Computed values

ZnN6 (space group No. 5), -0.8% biaxial strain in the (001) plane by PBEsol => lowest optical phonon at the zone centre (negative if imaginary) 50.68 cm⁻¹, mean electronic relative permittivity 3.100, long-wavelength refractive index (mean over directions) 1.761